Relaxed structures from a DFT study of N on O's site near the interface of SiO2 on the polar faces of Al0.25Ga0.75N

They can include metastable forms and reference structures, such as a clean host or a free molecule. Learned potentials proposed many of the starting structures, and made any amorphous part.

A periodic cell (Al40Ga118H12N151O145Si66, charge -1), relaxed in HSE06:
532
Lattice="11.0371 11.4701 0 -11.9201 11.4701 0 0.8757 -0.6175 24.9292" pbc="T T T"
N -2.987 7.18 0.499
N -9.175 8.834 0.462
N 2.304 8.844 0.459
N -3.421 18.643 0.494
N -6.853 11.06 0.608
N 4.628 11.059 0.597
N -2.076 4.155 0.698
N 3.295 5.718 0.73
N 0.16 6.444 0.71
N -6.057 7.931 0.707
N 5.425 7.93 0.698
N -2.516 15.625 0.7
N 2.855 17.182 0.736
N -0.277 17.912 0.724
N -5.68 16.36 0.756
N 5.798 16.361 0.759
N -1.104 1.131 0.943
N 1.036 3.391 0.86
N -0.723 9.562 0.86
N -3.693 10.321 0.864
N 7.789 10.316 0.86
N -10.036 11.88 0.883
N 1.447 11.888 0.886
N -1.546 12.603 0.945
N -4.695 13.374 0.885
N 6.784 13.372 0.882
N 0.595 14.864 0.867
N -1.16 21.031 0.857
N -7.785 14.163 0.966
N 3.694 14.161 0.963
Ga -1.184 7.71 1.237
Ga -7.383 9.298 1.23
Ga 4.094 9.298 1.221
Ga -1.624 19.18 1.242
Ga -0.322 4.7 1.34
Ga -3.449 5.409 1.255
Ga 1.918 7.037 1.265
Ga -4.256 8.51 1.316
Ga 7.222 8.507 1.311
Al -10.422 10.061 1.291
Al 1.055 10.066 1.284
Ga -8.172 12.316 1.324
Ga 3.31 12.313 1.32
Ga -3.891 16.875 1.257
Ga 1.483 18.5 1.279
Ga -2.465 2.392 1.414
Ga 2.789 3.975 1.432
Al 5.019 6.172 1.382
Al -1.989 10.854 1.445
Al 9.491 10.853 1.445
Ga -5.124 11.553 1.363
Ga 6.354 11.55 1.354
Ga -2.906 13.86 1.417
Ga 2.349 15.439 1.437
Ga -0.764 16.166 1.352
Al 4.58 17.641 1.388
Al 0.595 1.653 1.466
Al 0.153 13.124 1.468
Ga -6.011 14.64 1.511
Ga 5.469 14.638 1.509
N -3.442 5.452 3.247
N -1.203 7.721 3.218
N -7.37 9.228 3.231
N 4.11 9.228 3.226
N 1.105 9.984 3.205
N -3.883 16.921 3.247
N -1.644 19.191 3.22
N 0.665 21.452 3.209
N 0.63 1.645 3.328
N -0.307 4.692 3.288
N 5.009 6.22 3.283
N 1.974 7.015 3.258
N -4.317 8.485 3.266
N 7.163 8.483 3.261
N -2.031 10.795 3.318
N 9.448 10.794 3.317
N -5.143 11.559 3.313
N 6.336 11.558 3.306
N -8.19 12.326 3.296
N 3.29 12.325 3.294
N 0.188 13.116 3.331
N -0.749 16.162 3.296
N 4.567 17.69 3.288
N 1.533 18.484 3.266
N 2.81 4 3.366
N -2.944 13.877 3.36
N 8.535 13.876 3.357
N -6.009 14.677 3.422
N 5.471 14.677 3.421
N 2.369 15.468 3.37
Ga 1.032 3.44 3.947
Ga -2.084 4.213 3.925
Al 3.263 5.753 3.909
Ga 0.167 6.484 3.874
Ga -2.962 7.223 3.897
Al -6.052 7.989 3.871
Al 5.426 7.989 3.867
Al 2.387 8.76 3.882
Ga -0.692 9.501 3.862
Ga -3.815 10.274 3.92
Ga 7.662 10.274 3.916
Ga -6.902 11.021 3.925
Ga 4.578 11.02 3.921
Ga -9.967 11.798 3.88
Ga 1.513 11.798 3.877
Ga -1.593 12.594 3.932
Ga 9.886 12.595 3.93
Ga -2.528 15.681 3.93
Al -5.598 16.448 3.924
Al 5.882 16.447 3.924
Al 2.823 17.22 3.915
Ga -0.275 17.953 3.881
Ga -3.405 18.693 3.898
Al 1.946 20.229 3.89
Ga -1.134 20.971 3.866
Ga -4.708 13.344 3.974
Ga 6.771 13.343 3.97
Ga -7.797 14.128 3.95
Ga 3.684 14.125 3.951
Ga 0.591 14.907 3.951
N 3.236 5.758 5.811
N 0.189 6.454 5.849
N -6.06 8.028 5.782
N 5.419 8.027 5.778
N 2.408 8.74 5.809
N -0.699 9.513 5.811
N -9.978 11.811 5.825
N 1.501 11.811 5.823
N -5.592 16.446 5.818
N 5.887 16.445 5.819
N 2.795 17.228 5.816
N -3.394 18.718 5.85
N 1.966 20.21 5.816
N -1.141 20.983 5.813
N 0.998 3.445 5.877
N -2.034 4.216 5.872
N -2.951 7.248 5.85
N -3.851 10.31 5.877
N 7.627 10.31 5.873
N -6.877 11.009 5.889
N 4.602 11.009 5.885
N -1.597 12.583 5.867
N 9.882 12.583 5.864
N -4.726 13.311 5.908
N 6.753 13.31 5.904
N -7.803 14.121 5.889
N 3.676 14.121 5.889
N 0.557 14.915 5.881
N -2.477 15.687 5.876
N -0.252 17.924 5.854
Al 1.931 6.984 6.418
Al 4.146 9.255 6.447
Ga -2.042 10.78 6.448
Ga 9.435 10.782 6.446
Al 1.49 18.454 6.424
Ga 0.62 1.624 6.47
Ga 2.783 3.962 6.454
Al -0.292 4.699 6.45
Ga -3.395 5.466 6.516
Ga 5.013 6.25 6.499
Ga -1.17 7.746 6.46
Ga -4.3 8.508 6.497
Ga 7.177 8.509 6.495
Al -7.332 9.255 6.452
Ga 1.06 10.033 6.453
Al -5.151 11.558 6.485
Al 6.327 11.558 6.482
Ga -8.218 12.313 6.479
Ga 3.26 12.311 6.478
Ga 0.18 13.092 6.471
Ga -2.934 13.868 6.457
Ga 8.544 13.869 6.453
Ga -6.021 14.66 6.488
Ga 5.459 14.659 6.487
Ga 2.342 15.43 6.456
Al -0.734 16.168 6.453
Ga -3.839 16.936 6.517
Ga 4.574 17.719 6.502
Ga -1.614 19.215 6.46
Ga 0.618 21.504 6.456
N -0.291 4.669 8.333
N 1.934 6.962 8.318
N -0.733 16.139 8.335
N 1.492 18.433 8.326
N 0.654 1.578 8.412
N 2.813 3.921 8.387
N -1.196 7.774 8.406
N -7.296 9.232 8.364
N 4.183 9.232 8.359
N -10.408 10.095 8.42
N 1.072 10.095 8.415
N -2.033 10.765 8.383
N 9.443 10.767 8.38
N -5.155 11.578 8.38
N 6.323 11.579 8.376
N -8.244 12.356 8.431
N 3.235 12.356 8.43
N 0.213 13.047 8.413
N -2.939 13.855 8.374
N 8.54 13.855 8.37
N -6.051 14.7 8.44
N 5.428 14.7 8.439
N 2.372 15.391 8.389
N -1.64 19.243 8.405
N -3.44 5.445 8.466
N -6.414 6.248 8.494
N 5.064 6.248 8.492
N -4.341 8.482 8.461
N 7.137 8.483 8.458
N -3.883 16.915 8.468
Ga 0.123 6.464 8.935
Ga 2.386 8.761 8.911
Al -7.801 14.148 8.936
Al 3.679 14.146 8.936
Ga -0.321 17.934 8.936
Ga 1.945 20.233 8.913
Ga 1.035 3.392 9.031
Ga -2.059 4.166 9.01
Ga 3.279 5.686 9.026
Ga -3.813 10.283 8.999
Ga 7.662 10.284 8.997
Ga -6.913 11.042 9.023
Ga 4.565 11.042 9.02
Al -9.96 11.842 9.043
Al 1.52 11.837 9.046
Ga -1.606 12.57 8.969
Ga 9.871 12.572 8.967
Ga -4.709 13.381 9.019
Ga 6.77 13.381 9.017
Ga 0.594 14.86 9.031
Ga -2.501 15.635 9.013
Ga 2.84 17.155 9.028
Ga -2.959 7.24 9.103
Al -6.051 8.008 9.149
Al 5.425 8.009 9.147
Ga -0.692 9.539 9.082
Al -5.599 16.424 9.135
Al 5.882 16.423 9.134
Ga -3.404 18.712 9.102
Ga -1.14 21.01 9.074
N 2.366 8.684 10.839
N -7.83 14.196 10.77
N 3.648 14.196 10.771
N 1.921 20.159 10.849
N -2.042 4.103 10.917
N 0.161 6.487 10.856
N -3.776 10.291 10.913
N 7.7 10.292 10.912
N -1.617 12.585 10.868
N 9.861 12.585 10.867
N -2.484 15.575 10.921
N -0.283 17.958 10.858
N 0.993 3.307 10.973
N 3.205 5.722 11.006
N -2.939 7.241 11.041
N -6.944 11.022 11.008
N 4.537 11.024 11.004
N -9.923 11.859 10.993
N 1.556 11.858 10.992
N -4.664 13.386 10.967
N 6.816 13.387 10.964
N 0.553 14.779 10.974
N 2.765 17.195 11.009
N -3.383 18.714 11.04
N -6.133 8.078 11.139
N 5.346 8.081 11.134
N -0.638 9.582 11.078
N -5.606 16.403 11.096
N 5.874 16.402 11.092
N -1.09 21.051 11.072
Al 1.88 6.954 11.171
Al 1.437 18.424 11.168
Al 0.55 1.538 11.547
Ga -0.281 4.671 11.514
Ga -2.037 10.831 11.546
Ga 9.435 10.834 11.542
Ga -5.12 11.581 11.509
Ga 6.357 11.583 11.509
Ga -8.112 12.472 11.496
Ga 3.364 12.469 11.493
Al 0.111 13.006 11.545
Al -2.893 13.837 11.541
Al 8.585 13.839 11.542
Ga -0.72 16.141 11.516
Ga 2.749 3.892 11.641
Al 3.943 9.336 11.65
Ga 1.196 10.05 11.59
Ga -10.3 10.053 11.559
Ga -6.1 14.551 11.575
Ga 5.381 14.551 11.573
Ga 2.309 15.361 11.64
Ga -3.314 5.404 11.656
Ga -1.139 7.739 11.737
Ga -4.255 8.542 11.676
Ga 7.218 8.544 11.677
Al -7.533 9.335 11.653
Ga -3.758 16.877 11.655
Ga -1.586 19.209 11.732
Ga 4.97 6.221 11.801
Ga 4.534 17.686 11.798
O -6.859 13.456 13.026
O 4.627 13.459 13.024
O -8.779 9.726 13.107
O 2.681 9.753 13.072
O 0.235 0.932 13.156
H 2.803 3.778 13.163
O -0.107 5.139 13.247
O -0.205 12.417 13.157
O -2.598 13.605 13.229
O 8.883 13.599 13.229
H 2.361 15.255 13.163
H -0.939 7.844 13.256
O -4.983 11.402 13.277
O 6.506 11.414 13.276
O -0.535 16.613 13.25
H -1.376 19.322 13.251
O -2.791 5.223 13.367
O -3.955 8.922 13.44
O 7.524 8.926 13.441
O -3.218 16.723 13.365
O 4.96 6.068 13.622
O 4.534 17.516 13.624
O -2.396 11.044 13.698
O 9.082 11.039 13.718
Si 9.861 12.548 13.942
Si -1.617 12.551 13.939
Si -3.979 10.414 14.024
Si 7.491 10.415 14.032
Si -1.405 5.225 14.185
Si -1.835 16.701 14.183
O 3.253 7.722 14.615
Si -6.731 13.743 14.641
Si 4.757 13.74 14.639
O 2.828 19.154 14.636
Si -8.465 9.265 14.685
Si 2.968 9.306 14.678
O -5.545 14.873 14.766
O 5.924 14.886 14.77
O -7.081 10.029 14.931
O 4.38 10.054 14.885
Si 4.107 6.381 14.96
Si 3.694 17.815 14.967
O -8.198 14.196 15.142
O 3.28 14.177 15.134
O -1.314 3.988 15.212
O 2.983 5.231 15.213
O -1.407 6.539 15.155
O -1.756 15.467 15.213
O 2.552 16.685 15.229
O -1.827 18.013 15.166
O -0.837 1.45 15.472
O -4.552 10.489 15.543
O 6.905 10.477 15.547
O -6.333 12.478 15.55
O -1.295 12.926 15.47
O 5.165 12.484 15.55
O 1.156 3.227 15.689
O 1.829 9.643 15.735
O 0.707 14.7 15.683
Si 2.683 3.764 15.827
O -9.591 9.533 15.814
Si 5.353 10.91 15.845
Si 2.241 15.207 15.816
O -3.743 5.592 15.882
Si -6.096 10.915 15.856
O -4.167 17.048 15.873
Si -0.408 2.944 16.007
Si -0.856 14.41 16.005
Si -4.808 15.54 16.058
Si 6.673 15.55 16.058
O -6.448 6.563 16.339
O 5.028 6.577 16.32
Si -2.536 6.668 16.285
Si -2.978 18.122 16.278
O 8.641 8.25 16.513
O -2.836 8.261 16.508
O -0.575 9.723 16.646
O -0.992 21.096 16.641
O -3.793 14.477 16.727
O 7.69 14.484 16.718
O -6 15.743 17.131
O 5.48 15.731 17.144
Si 0.978 9.367 17.163
Si 0.532 20.84 17.159
Si -1.989 9.392 17.341
Si 9.478 9.373 17.342
O 4.876 10.561 17.337
O 2.978 3.806 17.386
O -6.551 10.562 17.355
O 2.527 15.253 17.381
O -0.87 3.026 17.567
O -2.89 10.729 17.633
O 8.623 10.726 17.614
O -1.312 14.511 17.566
Si 5.565 5.764 17.653
O -2.037 6.148 17.731
Si 5.144 17.221 17.671
O -2.463 17.631 17.732
N 1.133 7.928 17.903
O 0.646 19.383 17.91
Si -2.428 2.955 18.061
O 1.433 10.66 18.134
Si -2.868 14.419 18.067
O -10.043 10.513 18.23
O -4.571 6.26 18.503
O 6.911 6.274 18.467
O 4.388 5.626 18.727
Si 2.687 16.053 18.75
O 3.938 17.086 18.729
Si 3.121 4.605 18.769
O -1.672 8.879 18.846
O 8.391 13.041 18.844
O -2.037 20.37 18.841
Si -3.051 5.764 18.927
Si -6.522 10.979 18.916
Si 4.92 10.959 18.904
Si 8.021 11.484 18.939
O -3.07 13.048 18.867
Si -3.508 17.235 18.906
Si -3.436 11.484 18.97
O 1.382 16.984 18.987
O -2.913 4.145 19.059
O 1.821 5.466 19.082
O -7.418 12.316 19.124
O 4.069 12.325 19.143
O -3.353 15.625 19.053
O 6.459 11.318 19.158
O -5.007 11.363 19.216
Si 1.396 7.055 19.253
Si 0.939 18.51 19.274
Si 1.252 11.062 19.686
O 3.452 3.392 19.781
O -7.02 9.688 19.786
O 4.451 9.673 19.786
Si -10.222 11.077 19.753
O 2.954 14.864 19.794
O 2.117 1.152 19.956
O 1.673 12.606 20.004
O 2.159 19.254 20.022
O -0.276 10.828 20.137
Si -8.316 13.297 20.067
Si 3.145 13.285 20.084
O 2.65 7.663 20.154
Si -1.514 9.808 20.164
Si 9.96 9.832 20.172
O 8.678 10.788 20.25
O 11.207 10.845 20.182
O -2.567 6.461 20.293
O 0.126 6.828 20.336
O -2.788 10.789 20.28
O -3.026 17.952 20.268
O -0.354 18.348 20.261
Si 3.256 9.032 20.703
Si -8.205 9.078 20.713
O 2.131 10.19 20.728
O -9.323 10.24 20.799
Si -1.268 7.1 21.046
Si -1.749 18.584 21.038
O -1.441 8.695 21.316
O -1.889 20.176 21.31
O -7.583 13.333 21.505
O 3.906 13.365 21.51
O -6.127 11.208 22.113
O 5.383 11.233 22.094
O -7.84 8.64 22.24
O 3.65 8.72 22.277
O -1.834 17.924 22.549
O -1.389 6.458 22.579
Si -6.672 12.624 22.603
Si 4.811 12.632 22.598
O 5.357 4.196 23.243
O -5.341 8.636 23.19
O 6.174 8.634 23.177
O 4.92 15.68 23.238
O 0.006 4.278 23.308
O 1.563 7.325 23.282
O -0.444 15.761 23.305
O 1.121 18.782 23.273
O -1.264 1.917 23.399
O -2.697 4.092 23.402
O 2.761 4.706 23.363
O -4.081 6.256 23.419
O -5.484 13.411 23.381
O -1.705 13.391 23.4
O 5.987 13.42 23.396
O -3.137 15.568 23.404
O 2.322 16.173 23.364
O -4.514 17.725 23.412
O 1.558 0.868 23.526
Ga -5.45 10.374 23.546
Ga 6.026 10.371 23.525
O 1.117 12.366 23.544
O 4.688 6.614 23.555
O -2.761 8.336 23.591
O 8.75 8.328 23.585
Si 2.7 8.4 23.556
O 10.346 10.345 23.648
O -3.71 10.912 23.605
O 7.771 10.903 23.6
O 4.235 18.087 23.57
Si 2.272 19.842 23.562
Ga 1.196 5.582 23.667
Si -2.523 6.752 23.683
O -9.447 9.86 23.69
O 1.981 9.87 23.711
O -1.136 10.346 23.656
O 3.699 12.104 23.74
Ga -4.901 15.185 23.733
Ga 6.579 15.19 23.734
Ga 0.761 17.04 23.697
Si -2.959 18.212 23.68
Si -1.265 3.462 23.809
O -7.783 12.125 23.756
Si -1.706 14.933 23.813
Ga -0.189 0.589 23.89
Si 4.21 5.083 23.855
Si -5.326 7.235 23.86
Si 6.158 7.234 23.85
Ga -0.63 12.06 23.887
Si 3.77 16.55 23.864
Si -2.609 9.857 24.023
Si 8.873 9.851 24.021
Si -9.19 11.41 24.054
Si 2.283 11.417 24.055
H 1.94 2.757 24.766
H 0.102 9.043 24.77
H -3.857 12.723 24.791
H 7.621 12.726 24.788
H 1.497 14.222 24.773
H -0.34 20.512 24.767
H -6.814 13.579 24.882
H 4.671 13.579 24.88
